Computed values

* BiTeI on ZrSSe: HSE06 with r²SCAN's spin-orbit shift computed band gap of the bottom layer 1.38 eV, computed band gap of the top layer 1.17 eV
* YAg(100) [Pm-3m] with an IrGe(001) [Pnma] overlayer: r²SCAN+rVV10 interface separation energy 3.72 J/m^2, minimum distance across the interface d_min 2.79 Å, contact potential Vc 1.36 eV